DFT results

We ran r2SCAN+U on ZnGaVO4 in C2/m and found that its largest spin magnetic moment in an atom-centered sphere is 1.54 μ_B and its relative energy of the lowest-lying non-altermagnetic spin structure (lowest altermagnet taken as zero) is -4.6 meV per magnetic atom. When Mn₂Pd₅Pt₂ in P-1, #2 is calculated with r²SCAN, the stiffness matrix element C11 is 279 GPa, the stiffness matrix element C12 is 117 GPa, the stiffness matrix element C13 is 140 GPa, the stiffness matrix element C22 is 283 GPa, the stiffness matrix element C23 is 130 GPa and the stiffness matrix element C33 is 270 GPa. When BaCaZn₂Sn₂ in P-3m1, #164 is calculated with HSE, the calculated band-gap energy is 0.00 eV. We ran r²SCAN on Sc₆As₂P₃Te in C2/m, #12 and found that its stiffness matrix element C44 is 84.7 GPa, its stiffness matrix element C55 is 57.4 GPa, its stiffness matrix element C66 is 53.9 GPa, its stiffness matrix element C15 is 14.7 GPa, its stiffness matrix element C25 is -8.0 GPa and its stiffness matrix element C35 is -6.8 GPa.